First-principles data

HSE06 predicts that an O vacancy with added 2 F near the interface of amorphous SiO2 on amorphous InGaZnO4 (model 2) (5.7 Å into the amorphous SiO2 from interface 1) (remark: one site in one model; not checked against measurements) has an energy required to remove 2 F as free atoms, with the charge staying at 0 of 10.51 eV, a binding energy of 2 F relative to free atoms (positive = bound), with the Fermi level at the valence band maximum of amorphous InGaZnO4 of 7.22 eV, an Eb relative to 2 free F atoms (positive if bound), EF at midgap of a-InGaZnO4 of 9.84 eV and an E_bind(2 F) referenced to free atoms, positive for binding, at EF = EC of a-InGaZnO4 of 10.51 eV.